First-principles data

Sc5BN6 [P2/m] / PBEsol / heat of formation -1.41 eV/atom
As<sub>4</sub>O<sub>2</sub>Se<sub>3</sub>S [P1, no. 1] / r2SCAN+D3(BJ) / heat of formation -0.47 eV/atom